Calculated properties

* NaCoF4 in Cmmm: DFT-PBEsol cell parameter a 6.891 angstrom, unit-cell parameter b 7.127 angstrom, unit-cell parameter c 3.127 angstrom, D_calc 3.415 g cm⁻³, mean NN distance 1.958 angstrom, minimum first-shell distance around F 1.827 angstrom
* Hf1 Se6 Ta1 V1 in P3m1, trigonal: PBE+D3(BJ) cell parameter a 3.514 angstrom, unit-cell parameter c 17.98 angstrom, D_calc 7.635 g cm⁻³, mean NN distance 2.584 angstrom
* zincblende HgSe, P = 1 GPa: DFT-PBEsol cell parameter a 6.094 angstrom, D_calc 8.205 g cm⁻³, mean NN distance 2.639 angstrom, minimum first-shell distance around Hg 2.639 angstrom, distance from mercury to the furthest atom in its first coordination sphere 2.639 angstrom, volumetric change -1.786 % [observed: HgSe (tiemannite, F-43m) at ambient pressure: density 8.266 g/cm³; HgSe (zinc blende, F-43m) at ambient pressure: a = 6.07 Å (300 K)]
* TaO2Cl in P42/mmc, at 4.5 GPa: DFT-PBE cell parameter a 4.408 angstrom, unit-cell parameter c 7.686 angstrom, D_calc 5.525 g cm⁻³, mean NN distance 2.063 angstrom, mean Cl-site bond distance (CN = 2) 2.204 angstrom
* W2MoSi6 in C222, -1% biaxial strain in the (001) plane: DFT-PBEsol cell parameter a 4.528 angstrom, unit-cell parameter b 7.851 angstrom, unit-cell parameter c 6.633 angstrom, D_calc 8.904 g cm⁻³, mean NN distance 2.561 angstrom, minimum first-shell distance around W 2.575 angstrom
* V3CrO8 in C2/m, +3% biaxial strain in the (100) plane: DFT-PBE cell parameter a 8.806 angstrom, unit-cell parameter b 5.885 angstrom, unit-cell parameter c 4.708 angstrom, D_calc 4.530 g cm⁻³, mean NN distance 1.927 angstrom, minimum first-shell distance around O 1.901 angstrom
* O6 Pb1 Sr1 Ti2 in Pmm2, orthorhombic: DFT-PBE cell parameter a 3.820 angstrom, unit-cell parameter b 7.680 angstrom, unit-cell parameter c 4.736 angstrom, D_calc 5.815 g cm⁻³, mean NN distance 1.996 angstrom, minimum first-shell distance around Ti 1.758 angstrom
* ScInGa2O6 in R3, -1% biaxial strain in the (0001) plane: DFT (LDA) cell parameter a 5.123 angstrom, unit-cell parameter c 13.77 angstrom, D_calc 6.292 g cm⁻³, mean NN distance 1.946 angstrom, minimum first-shell distance around O 1.917 angstrom, distance from oxygen to the furthest atom in its first coordination sphere 2.226 angstrom
* Co1 Mn2 Si5 Sm2 in Ibam, orthorhombic: DFT-PBE cell parameter a 9.551 angstrom, unit-cell parameter b 11.94 angstrom, unit-cell parameter c 5.495 angstrom
* xifengite (Fe5Si3), -1% (0001) biaxial strain: DFT-PBE cell parameter a 6.636 angstrom, unit-cell parameter c 4.706 angstrom, D_calc 6.725 g cm⁻³, mean NN distance 2.307 angstrom, minimum first-shell distance around Fe 2.292 angstrom, distance from iron to the furthest atom in its first coordination sphere 2.842 angstrom [observed: Fe5Si3 (hexagonal P6_3/mcm, P63/mcm): a = 6.76, c = 4.736 Å (298 K, zero-pressure value of quadratic fit, high-pressure X-ray diffraction); unstrained Fe5Si3 (hexagonal, P63/mcm): density 6.55 g/cm³]
* NbWCN in Pmm2: DFT-PBEsol cell parameter a 2.839 angstrom, unit-cell parameter b 2.920 angstrom, unit-cell parameter c 5.076 angstrom, D_calc 11.95 g cm⁻³, mean NN distance 2.180 angstrom, minimum first-shell distance around N 2.197 angstrom
* Ge2 Hf1 O8 Si1 in Pmmm, orthorhombic, uniaxially strained by +0.5% along [001]: DFT-PBEsol cell parameter a 2.909 angstrom, unit-cell parameter b 6.385 angstrom, unit-cell parameter c 6.421 angstrom, D_calc 6.680 g cm⁻³, mean NN distance 1.877 angstrom, minimum first-shell distance around O 1.835 angstrom
* PbWS2Se2 in P2/m, +1.6% uniaxial strain along [001]: rev-vdW-DF2 cell parameter a 5.630 angstrom, unit-cell parameter b 3.360 angstrom, unit-cell parameter c 7.394 angstrom, D_calc 7.359 g cm⁻³, mean NN distance 2.529 angstrom, minimum first-shell distance around W 2.418 angstrom
* Ge5Si2C3 in Cm, at 8 GPa: DFT-r2SCAN cell parameter a 20.90 angstrom, unit-cell parameter b 2.810 angstrom, unit-cell parameter c 4.588 angstrom, D_calc 5.727 g cm⁻³, mean NN distance 1.998 angstrom, minimum first-shell distance around Ge 1.897 angstrom
* Pb2ZrTiO6 in P4/mmm, at 7.5 GPa: DFT-PBE cell parameter a 5.671 angstrom, unit-cell parameter c 4.048 angstrom, D_calc 8.284 g cm⁻³, mean NN distance 2.144 angstrom, minimum first-shell distance around Ti 1.939 angstrom, distance from titanium to the furthest atom in its first coordination sphere 2.024 angstrom
* Ge1 Si7 in I-42m, tetragonal, -0.5% (001) biaxial strain: DFT-PBE cell parameter a 5.481 angstrom, unit-cell parameter c 11.06 angstrom, D_calc 2.692 g cm⁻³, mean NN distance 2.372 angstrom, minimum first-shell distance around Ge 2.418 angstrom, distance from germanium to the furthest atom in its first coordination sphere 2.418 angstrom